DFT results

Compound & Symmetry & Method & Volume per atom [A^3/atom] \\
\hline
MgHf2O5 & Cmcm & PBEsol & 13.1 \\
HfZrPt4 & F-43m & PBEsol & 17.0 \\